DFT results

Calculations on a Ga atom (bonded to 5 O at 1.82 to 2.12 Å) in non-crystalline InGaZnO₄ formed by cooling at 270 kelvin per picosecond (pristine, quenched model 8) with r2SCAN meta-GGA (remark: such values missed their lab check; a learned potential made the glass) yield a NQCC C_Q for Ga-71 of 20.1 MHz and an asymmetry ηQ of the quadrupole coupling tensor of 0.78.